Computed values

The reaction Si-H* + SiMe3(OEt) → Si-SiMe3* + EtOH (ligand exchange on a hydrogen-ended surface) on Si(100)-(2×1), with one H on each dimer atom (1.18 nm² cell) was studied in ωB97M-V//r2SCAN+rVV10 (remark: not checked against measurements), where its reactant adsorption energy (negative if bound) equals -0.48 eV, its energy of the separated products relative to the separated reactants equals 0.68 eV, its E_rxn with the gaseous product still adsorbed, relative to the separated reactants equals 0.28 eV and its energy required to desorb the gaseous product equals 0.40 eV.
Within rev-vdW-DF2//r2SCAN+rVV10, the etch step (*O)SiF3 + HCl(g) → *OH + SiClF3(g) (HCl breaking the last Si-O back bond; once the site has reacted with 1 HF) on OH-terminated a-SiO2, 4.1 OH/nm² (site with one Si atom initially bonded to three F (1.56, 1.57, 1.57 Å) and one O (1.59 Å), 1.45 nm² surface cell) (remark: not checked against measurements; one patch of a glass that a learned potential made; one site of one small amorphous model; the surface is metastable, as it has a lower form) is found to have a reactant adsorption energy before reaction (negative means binding) of -0.32 eV, a ΔE (separated reactants → separated products) of 0.33 eV, a minimum ΔE_rxn over the sites sampled (separated reactants → separated products) of 0.29 eV, an energy change from the separated reactants to the products as adsorbed, desorption not included of 0.05 eV and an E_des(product) of 0.29 eV.